First-principles data

orthorhombic LaMgCu5 (space group Pnma, No. 62) by r2SCAN => states at the Fermi level per eV per atom of its element (La 5d) 0.87, states at the Fermi level per eV per atom of its element (La 4f) 0.12, states at the Fermi level per eV per atom of its element (Cu 3d) 0.087
monoclinic NaNpWO4(SO4) (space group C2, No. 5) by r2SCAN+U => formation energy -2.40 eV/atom
Ba2OsO5(OH) (space group Cm) by r2SCAN => hole mass (along b) 4.1 m_e, hole mass (at 4° from the normal to the ab plane) 5.8 m_e
tetragonal Cs4US4 (space group I-42m, No. 121) by HSE06 => calculated band gap 2.95 eV
monoclinic Tl3MnSn2Te6 (space group C2/m, No. 12) by r2SCAN+rVV10 => electrons per atom (filled shells, Tl 6s) 1.8, band centre from the Fermi level (filled shells, Tl 6s) -5.14 eV, electrons per atom (filled shells, Tl 6p) 1.3, electrons per atom (filled shells, Mn 3d) 5.4, band centre from the Fermi level (filled shells, Mn 3d) -3.37 eV, electrons per atom (filled shells, Sn 5s) 1.7
rhombohedral HgCd3Br8 (space group R-3m, No. 166) by r2SCAN+rVV10 => mean electron effective mass 0.40 m_e
hexagonal ThNi2 (space group P6/mmm, No. 191) by r2SCAN => electrons per atom (filled shells, Th 6d) 3.0, band centre from the Fermi level (filled shells, Th 6d) -2.75 eV, electrons per atom (filled shells, Th 5f) 0.5, band centre from the Fermi level (filled shells, Th 5f) -1.98 eV, electrons per atom (filled shells, Ni 3d) 8.8, band centre from the Fermi level (filled shells, Ni 3d) -2.07 eV
triclinic NaPuAs2O7 (space group P1, No. 1) by r2SCAN => mean electron effective mass 34.00 m_e
tetragonal Ba2Pd3GaSn4 (space group P-4m2, No. 115) by r2SCAN => unscreened plasma energy of free electrons 4.36 eV, least unscreened plasma energy over polarisations 2.65 eV, lowest plasmon 11.62 eV, plasmonic quality −ε1/ε2 at 633 nm 0.81, sunlight absorbed by an opaque piece 38 %, daylight through a 10 nm film 40 %
tetragonal Cs2GeI2Br4 (space group I4/mmm, No. 139) by r2SCAN+rVV10 => volume 36.1 Å³/atom
tetragonal HoNi4As2 (space group P4_2/mnm, No. 136) by r2SCAN => plasma frequency 2.83 eV, rms Fermi velocity 2.56 ×10⁵ m/s, resistivity times mean free path 17.7 ×10⁻¹⁶ Ω m², lowest plasma frequency 2.38 eV, highest plasma frequency 3.58 eV, resistivity times mean free path along best axis 11.8 ×10⁻¹⁶ Ω m²
monoclinic C15H16FeO2 (space group P2_1, No. 4) by r2SCAN+rVV10 shifted to the HSE06 gap => onset of direct absorption at 1 per μm 5.02 eV, calculated onset above band gap 0.10 eV, onset of direct absorption at 10 per μm 6.61 eV, direct absorption at 589 nm 0.00 per μm, efficiency of an ideal solar cell 0.5 μm thick by direct absorption 0.0 %
HoNiGe (space group Pnma) by r2SCAN => field gradient Vzz (Ni) 3.09 ×10²¹ V/m², field gradient's asymmetry (Ni) 0.78, quadrupole coupling size (Ni) 12.1 MHz, highest NQR line (Ni) 6.65 MHz, field gradient Vzz (Ge) 6.59 ×10²¹ V/m², field gradient's asymmetry (Ge) 0.26
monoclinic Li3LaI6 (space group C2, No. 5) by r2SCAN+rVV10 => calculated band gap 3.51 eV
HfPtAl (space group P-62m) by r2SCAN => reflectance (450 nm) 51 %, reflectance (550 nm) 51 %, reflectance (633 nm) 53 %, reflectance (650 nm) 53 %
triclinic C8H20Ga2O2 (space group P-1, No. 2) by r2SCAN+rVV10 => electrons per atom (filled shells, C 2p) 3.3, band centre from the valence band top (filled shells, C 2p) -3.55 eV, electrons per atom (filled shells, O 2p) 4.5, band centre from the valence band top (filled shells, O 2p) -3.94 eV
monoclinic LiTi2Br8 (space group C2/m, No. 12) by r2SCAN+U+rVV10 => net magnetic moment 0.09 μB/atom
Pd5Cu4Ag (space group P4/mmm) by r2SCAN => field gradient Vzz (Ag) -0.41 ×10²¹ V/m², field gradient's asymmetry (Ag) 0.00
cubic LaCu5 (space group F-43m, No. 216) by r2SCAN => nearest neighbours (Cu–Cu) 2.48 Å, nearest neighbours (La–Cu) 2.97 Å
tetragonal BaScO2F (space group P4/mmm, No. 123) by r2SCAN => electrons per atom (filled shells, Ba 5p) 5.9, band centre from the valence band top (filled shells, Ba 5p) -11.55 eV, electrons per atom (filled shells, Sc 3d) 1.2, band centre from the valence band top (filled shells, Sc 3d) -2.99 eV, electrons per atom (filled shells, O 2p) 5.2, band centre from the valence band top (filled shells, O 2p) -1.77 eV
Pt2Ag2Au3 (space group C2/m) by r2SCAN => states at the Fermi level per eV per atom of its element (Pt 5d) 0.56, states at the Fermi level per eV per atom of its element (Ag 4d) 0.067, states at the Fermi level per eV per atom of its element (Au 5d) 0.086
monoclinic Na3MoF7 (space group Cm, No. 8) by r2SCAN+U shifted to the HSE06 gap => refractive index at long wavelengths 1.48, electronic permittivity 2.20, refractive index at 589 nm 1.50, birefringence at long wavelengths 0.026, birefringence at 589 nm 0.029, Abbe number 52
hexagonal ScZrCS (space group P6_3mc, No. 186) by r2SCAN => interband ε2 (0.5 eV) 0.04, interband ε2 (0.75 eV) 0.16, interband ε2 (1 eV) 0.91, interband ε2 (1.25 eV) 3.5, interband ε2 (1.5 eV) 5.8, interband ε2 (2 eV) 7.3
orthorhombic Ca3Ru2Ga9 (space group Immm, No. 71) by r2SCAN => unscreened plasma energy of free electrons 3.27 eV, least unscreened plasma energy over polarisations 2.53 eV, lowest plasmon 14.47 eV, sunlight absorbed by an opaque piece 43 %, daylight through a 10 nm film 24 %, width of hyperbolic range 0.00 eV
monoclinic Mg4Ag5Ga2 (space group C2/m, No. 12) by r2SCAN => mean Bader basin volume (Mg) 6.4 Å³, mean Bader basin volume (Ag) 25.0 Å³, mean Bader basin volume (Ga) 22.6 Å³
Ba2HfTe2S2 (space group I4/mmm) by r2SCAN+rVV10 => quadrupole coupling size (Hf) 714 MHz, highest NQR line (Hf) 153 MHz, field gradient Vzz (Te) 7.00 ×10²¹ V/m², field gradient's asymmetry (Te) 0.00, field gradient Vzz (S) 1.23 ×10²¹ V/m², field gradient's asymmetry (S) 0.04
orthorhombic Rb2NpO3 (space group Cmc2_1, No. 36) by r2SCAN => hole mass (along c) 2.1 m_e
monoclinic Sr3LaCo2Ta2O12 (space group Pm, No. 6) by r2SCAN+U => mean Bader basin volume (Sr) 15.9 Å³, mean Bader basin volume (La) 17.7 Å³, mean Bader basin volume (Co) 8.2 Å³, mean Bader basin volume (Ta) 8.7 Å³, mean Bader basin volume (O) 12.8 Å³
orthorhombic Ta5Si (space group Cmmm, No. 65) by r2SCAN (remark: metallic, and in good metals electrons carry most of the heat) => electronic thermal conductivity by Wiedemann Franz at 300 K 21 W/(m K), bulk over shear modulus 3.24, longitudinal sound speed 4.40 km/s, transverse sound speed 2.06 km/s, mean sound speed 2.32 km/s, Debye temperature 267 K, minimum lattice thermal conductivity 0.71 W/(m K)
tetragonal Ca10Ge6F (space group I-42m, No. 121) by r2SCAN => nearest neighbours (Ca–F) 2.34 Å, nearest neighbours (Ge–Ge) 2.56 Å, nearest neighbours (Ca–Ge) 3.04 Å
monoclinic CuSc2(P2O7)2 (space group P2_1/c, No. 14) by r2SCAN => net magnetic moment 0.05 μB/atom
orthorhombic Pd2AgAs (space group Cmcm, No. 63) by r2SCAN => mean Bader basin volume (Pd) 16.6 Å³, mean Bader basin volume (Ag) 17.0 Å³, mean Bader basin volume (As) 15.0 Å³